Computed values

CsYHgSe3 (110) surface (Cmcm), 8.1 Å film by HSE06 -> valence band maximum below the vacuum level 5.73 eV
CdHg2Se2Te (110) surface (Cmc2_1), 6.6 Å film by r2SCAN+D3(BJ)-ATM -> valence band maximum below the vacuum level 5.66 eV
AgInP2Se6 (P-31c), 2D sheet, 4 layers by mBEEF -> valence band maximum below the vacuum level 5.91 eV
PbI2, 2D sheet by r2SCAN -> valence band maximum below the vacuum level 6.70 eV
Fr2Tl3I5 (010) surface (C2/m), 5.1 Å film by HSE06 -> valence band maximum below the vacuum level 5.59 eV
HfSnS3Se (110) surface (Imm2), 10.4 Å film by r2SCAN -> valence band maximum below the vacuum level 6.27 eV
SrSnTeO6 (11-20) surface (P312), 5.3 Å film by HSE06 -> valence band maximum below the vacuum level 7.26 eV
Ga5PSb4 (Imm2), (010) surface, 10.6 Å film by MGGAC -> valence band maximum below the vacuum level 5.16 eV
ZnReF6 (R-3), (11-20) surface, 5.2 Å film by HSE06 -> valence band maximum below the vacuum level 7.26 eV
SrMg5P4 (11-20) surface (P-3m1), 8.4 Å film by HISS -> valence band maximum below the vacuum level 4.89 eV
La3NPBi (010) surface (P2_1/m), 4.3 Å film by r2SCAN+SOC -> valence band maximum below the vacuum level 2.99 eV
Sn4GeS4Se6 (Cm), 2D sheet, 2 layers by r2SCAN+D3(BJ)-ATM -> valence band maximum below the vacuum level 6.35 eV